Simulation summary

r2SCAN meta-GGA run on triclinic Zr3Ti3N (P1, No. 1), at p = 4.5 GPa finished: cell length a = 4.887 angstrom, lattice constant b = 5.176 angstrom, cell parameter along the c axis = 5.441 angstrom, D_calc = 5.861 g/cm^3, mean NN distance = 2.135 angstrom, shortest Zr–X distance (X in the first shell) = 2.204 angstrom
DFT (PBEsol) run on hexagonal Pt5Cu (P-62m, No. 189) finished: lowest zone-centre optic mode frequency (negative when imaginary) = 55.54 1/cm
optB88-vdW run on CaLaN (P4/nmm), on the lattice of BaLaN finished: DOS near E_F (about ±0.2 eV) = 0.496 states/eV per atom
DFT (PBEsol) run on tetragonal Fe6CoSi (P4/mmm, No. 123) finished: formation energy per atom = -0.18 eV per atom